Computed values

With OFR2, we obtain for Ga2AsBi (R3m) a density of electronic states g(E) within roughly 0.2 eV on either side of the Fermi level of 0.084 states/eV per atom.

Calculations on HgZn3S4 (Cm) with r2SCAN+D3(BJ) yield a volume of 20.7 Å³/atom.

Calculations on BaCaBeSb2 (Cmc2_1) with GGA-PBEsol yield an E_form of -0.75 eV per atom.

Calculations on LaZrGe (P4/nmm) with GGA-PBEsol (remark: without LO-TO splitting) yield a highest phonon wavenumber at q = 0 (without LO–TO splitting) of 217 1/cm.

Calculations on BaGeN2 (P4/nmm) with HSE yield a volume of 15.3 Å³/atom.

With HSE, we obtain for Hg3Zn2STe4 (Cm) an E_form of -0.41 eV per atom.

Calculations on SrYPt2Zn2 (P-3m1) with PET-OMat-S (machine-learned potential) yield a G_VRH of 22.18 GPa, a polycrystalline Young's modulus (Hill) of 60.01 GPa, a stiffness matrix element C11 of 120.7 GPa, a stiffness matrix element C12 of 76.27 GPa, a stiffness matrix element C13 of 44.39 GPa and a stiffness matrix element C33 of 75.24 GPa.

With r²SCAN, we obtain for CdSiP2 chalcopyrite a volume of 21.2 Å³/atom.

Calculations on Rb2AuH5 (I4mm) (biaxially strained by +3.6% in the (001) plane) with GGA-PBEsol yield a ΔE vs. the undeformed cell of 3.274 meV atom⁻¹ and a mean in-plane stress (negative in compression) of 0.740 GPa.

Calculations on K2Cs2SSe (P4mm) with LDA yield a volume of 35.4 Å³/atom.

Calculations on ZnSe (P3m1) with HSE yield a min. optical phonon freq. at Γ (imag. as negative) of 21.46 1/cm.

Calculations on Cu3TaS3Te (R3m) (+2.25% shear, axes [0001] and [1-100]) with DD-RSH-CAM yield a calculated band gap Eg of 2.89 eV.

With r²SCAN, we obtain for Fe7Al2 (P-3m1) (at 6 GPa) a calculated band gap Eg of 0.00 eV.

Calculations on Ga4AlSb3As2 (Imm2) with LDA yield a volume of 25.8 Å³/atom.

Calculations on Hg8S6SeTe (R3m) (constrained to the Cd8S6SeTe lattice) with HSEsol yield a calculated band gap Eg of 0.00 eV.

Calculations on Hg2Cd4TeSSe4 (Cm) with Stillinger-Weber (force field) yield a G_VRH of 25.38 GPa, a polycrystalline Young's modulus (Hill) of 65.44 GPa, a Γ-point frequency of the computational cell's topmost phonon branch of 352.7 1/cm, an energy relative to the composition-weighted average of HgCd2SSe2 and HgCd2TeSe2 in their P3m1 forms of 2.111 meV atom⁻¹, a ν (Hill average) of 0.289 and a speed of sound (longitudinal, polycrystalline) of 3.633 km/s.

Calculations on Zr2CuAs4 (P-4m2) with r²SCAN yield a cell parameter a of 3.766 Å, a length of lattice vector c of 9.146 Å, a mass density of 6.987 g/cc and a ⟨dNN⟩ of 2.594 Å.

Calculations on LaNaOS (P4/nmm) with optB88-vdW yield a volume of 20.0 Å³/atom.

With BLYP, we obtain for NiCo3 (Pmmm) a density of electronic states g(E) within roughly 0.2 eV on either side of the Fermi level of 1.162 states/eV per atom, a mean Fermi velocity ⟨vF⟩ of 2.755 10⁵ m/s, a degree of spin polarisation around EF of -75.79 % and a largest local magnetic moment (spin contribution) of 1.629 Bohr magnetons.

With HSE, we obtain for Li3CuCl4 (I-42m) an E_form of -1.64 eV per atom.

Calculations on Hg4SiGe3Te4 (P3m1) with r2SCAN+rVV10 yield an E_form of 0.06 eV per atom.

Calculations on SrGaSn3 (I4mm) with r²SCAN yield a min. optical phonon freq. at Γ (imag. as negative) of 45.36 1/cm.

With r²SCAN, we obtain for Cr2FeIr9 (P-3m1) a mass density of 18.97 g/cc, a ⟨dNN⟩ of 2.677 Å, a cell parameter a of 5.385 Å, a length of lattice vector c of 6.588 Å, a Fe–neighbour distance averaged over the 12 closest atoms of 2.694 Å and a Cr–neighbour distance averaged over the 12 closest atoms of 2.690 Å.

With LDA, we obtain for Ag2Te (P63/mmc) a min. optical phonon freq. at Γ (imag. as negative) of 28.65 1/cm.